Calculated properties

MgGeP2 (I-42d, tetragonal) was studied in AFQMC on the volume (against r²SCAN), where its relative change in cell volume on going from DFT to auxiliary-field QMC equals -1.0 %.

Within hybrid DFT (HSE06), Ba2FeSbO6 (P4/mmm) is found to have a theoretical minimum direct band gap of 3.58 eV and a theoretical density of 6.85 g cm⁻³.

ScCuSrSe3 (Cmcm, orthorhombic) was studied in hybrid DFT (HSE06), where its theoretical minimum direct band gap equals 1.84 eV, its theoretical density equals 5.26 g cm⁻³ and its formation energy with respect to competing phases equals -33 meV/atom.

Within DFT (r2SCAN), Sr2As2O2Se3 (C2/c, monoclinic) is found to have a volume per atom of 23.7 Å³/atom.

Within DFT (PBE), Rh2Te (I4/mmm, tetragonal) is found to have a theoretical density of 9.97 g cm⁻³, a cohesive energy E_c of 4.79 eV/atom and a density of states at the Fermi level of 0.49 per eV per atom.

ZnMn2 (P6/mmm, hexagonal) was studied in DFT (PBE), where its ΔH_f equals 0.09 eV/atom.

Li5CuN2 (P6/mmm) was studied in DFT (PBE), where its magnetic moment equals 0.00 μ_B/atom.

OsGe4P4 (P1) (compare: mixture) was studied in PBEsol against the same mixture, where its PBEsol energy relative to the mixture of competing phases equals 44 meV/atom.